We ran r²SCAN+rVV10 on C13H19N3O5 (P21) and found that its energy above the convex hull is 123 meV per atom, its cohesive energy is 4.72 eV per atom and its calculated density is 1.49 g/cm^3. When ReAgRbBr6 (P-31c) is calculated with r²SCAN+rVV10, the energy above the convex hull is 76 meV per atom, the cohesive energy is 3.07 eV per atom, the calculated density is 4.63 g/cm^3 and the formation energy with SOC is -0.740 eV per atom.